- InGaZnO₄ (amorphous, low density, 5.53 g/cm³), Ga atom (bonded to 4 O; 3.05 Å from the defect) at an O vacancy holding one H (charge +1; as H on metal; the missing O was bonded to 3 Ga and 1 Zn; nearest metals Ga at 2.1 Å, Zn at 2.2 Å, Ga at 2.4 Å, Ga at 2.5 Å and Ga at 3.1 Å): HSE06 on r²SCAN geometries (remark: such values missed their lab check; a learned potential made the glass; the structure isn't a minimum in HSE06) NQCC C_Q for Ga-71 15.0 MHz
- α-cristobalite SiO2(101) with 4.9 single silanols per nm², band of the bend of OH bonded to Si (2 modes per cell) at the reacting site after the step O-H* + Si(nPr)Cl3 → O-Si(nPr)Cl2* + HCl, 1.6 nm² cell: r²SCAN+rVV10 (remark: such values missed their lab check in r2SCAN+rVV10; the product may have lower forms; less sure, as it couples to atoms that were held) intensity-weighted band centre (harmonic) 859 cm⁻¹, harmonic frequency with H replaced by D 634 cm⁻¹